Within r2SCAN on HSE06 geometries, a Be(Al) center in wurtzite aluminum nitride (space group P63mc) (charge 0, spin 1/2, about C3v symmetry, nucleus: N with 3 Al at 1.88 to 1.89 Å, with the most spin) is found to have an e²Qq/h (¹⁴N) of 5.38 MHz and an atomic spin population (Voronoi partitioning) of 0.727 electrons.

Within r2SCAN on HSE06 geometries, the Va(B)-Mg(B) associate in c-boron nitride (charge -1, spin 1/2, about C1 symmetry, nucleus: N with 4 B at 1.55 to 1.58 Å, 2.42 Å from the atom with the most spin) (remark: the ground state is unsure) is found to have an e²Qq/h (¹⁴N) of 0.14 MHz and an atomic spin population (Voronoi partitioning) of 0.037 electrons.